Computed values

crystal, symmetry, system, functional, electron affinity [eV]
Se1 Te1 Zn2, No. 8, "(010) slab, 6.2 Å thick", HISS, 3.33